Calculated properties

| Crystal | Case | Functional | Remark | Initial-state O 1s binding-energy shift (relative to its element's mean in the defect-free film) [eV] | Initial-state O 1s binding-energy shift (relative to the same atom without the defect) [eV] |
|---|---|---|---|---|---|
| InGaZnO4 in a low-density amorphous state at 5.24 g/cm³ | O atom (bonded to 2 Ga and 1 Zn; 3.62 Å from the defect) at an O vacancy holding one H (charge +1; as H on metal; the missing O was bonded to 1 Ga and 2 Zn; nearest metals Ga at 1.9 Å, Zn at 2.1 Å, Zn at 2.2 Å, Zn at 3.0 Å and Ga at 3.0 Å) | DFT (r2SCAN) | not checked against measurements; a learned potential made the glass; includes a lasting rearrangement of the glass; without the cell's charged background, about 0.2 eV higher per unit of positive charge; with the core hole its sign may differ | -0.11 | -0.30 |